At the TM level, Ru on the Fe site (next to 4 Fe and 8 Pd) in Fe3NiPd4 (C2/m, no. 12) (1 of 12 replaced) shows a density of states N(E) averaged over approximately EF ± 0.4 eV of 0.847 states/eV per atom, a spin polarisation of the electronic states near the Fermi level of -52.33 %, a M_tot per cell of 43.56 Bohr magnetons and a highest spin moment of any atom of 3.235 Bohr magnetons.

At the r2SCAN+SOC level, the (100) surface of Cu5In (Cmmm) (7.6 Å film) shows a work function of 4.44 eV.

At the DFT-r2SCAN level, a neutral Zr vacancy (15-fold site) in Zr5GaSn2 (C2/c) (32-atom cell) shows a density of states N(E) averaged over approximately EF ± 0.4 eV of 0.850 states/eV per atom.

According to r2SCAN+D4, Cu on the Hg site in Cd3HgS3Se (Cm, no. 8) (1 of 4 replaced) (remark: doubtful: the moment doesn't fit the electron count, so bands are partly filled on this k-mesh) has a M_tot per cell of 0.850 Bohr magnetons and a highest spin moment of any atom of 0.317 Bohr magnetons.

According to DFT-HSE06, Sc6CoAg2 (Amm2) has a density of states N(E) averaged over approximately EF ± 0.4 eV of 0.968 states/eV per atom.

At the DFT-r2SCAN level, the (100) surface of SrTe3 (P-421m) (11.6 Å film) shows an EA of 4.29 eV.

According to HSE12s, Ag4AlGa (P321) (remark: doubtful: it includes the strain energy of another functional's geometry) has an energy of mixing ΔE_mix (reference states: Ag2Al and Ag2Ga, both in space group P-62m) of 0.628 meV per atom.

At the DFT-HSE06 level, the (11-20) surface of Sr2NiCu (R3m) (6.2 Å film) shows a calculated band gap of 0.00 eV.